Simulation summary

* NO-covered Al/Ni-terminated NiAl(110), supercell area of 0.94 nm²: r²SCAN+rVV10//rev-vdW-DF2 (remark: not checked against measurements; the surface itself rearranges) adsorption energy per adsorbate averaged over the adlayer, 8.5 per square nanometre, negative if bound -1.78 eV
* a-SiOCN (11 at.% H, Si₄₀O₄₀N₁₈C₁₀H₁₄ supercell), reaction Si-C + NH3 → Si-NH2 + H-C of one molecule with one Si-C bond, at one 1.89 Å bond picked for a low transition state, with the attacked Si bonded to 2 O, 1 N and 1 C, and the leaving C to 2 H and 2 Si at angles of 101°, 111° and 118° to the bond, in the product: r²SCAN+rVV10 (remark: the glass is a bond-switching model) Bader charge on Si at the site of attack 3.18 e, Bader charge q(C) of the leaving atom -0.74 e, AIM charge on the nitrogen atom from the reactant molecule -1.62 e, Bader charge on the transferred H atom 0.05 e